First-principles data

detachment of acac from SiH in SiHOC(CH3)(CHC(CH3)(O))* on Ru(10-11), with both fragments remaining adsorbed (acac: acetylacetonate) was studied in rev-vdW-DF2 (remark: not checked against measurements), where its reaction energy (each species adsorbed separately) equals -0.98 eV.
the reaction Ir(EtCp)(chd)* → Ir(cyclo[CH2CHCHCHCHCH])(EtCp)* + H* on Ir(111) (chd: 1,3-cyclohexadiene) was studied in optB88-vdW//rev-vdW-DF2 (remark: this method puts whole depositions too far uphill), where its reaction energy (each species adsorbed separately) equals -2.51 eV.